## Ti4Ru3Pd intermetallic (Pmmm)
r2SCAN results
log moment slope with log volume: 10.7
hydrostatic bulk modulus: 210 GPa

## molybdenum chromium silicide Mo4CrSi3 (I4/mcm)
r2SCAN results
log moment slope with log volume: 2.59
hydrostatic bulk modulus: 231 GPa

## yttrium iron germanide Y12Fe6Ge (Im-3)
r2SCAN results
log moment slope with log volume: 0.81
hydrostatic bulk modulus: 54.8 GPa

## CrPt6Al intermetallic (P4/mmm)
r2SCAN results
log moment slope with log volume: 0.87
hydrostatic bulk modulus: 241 GPa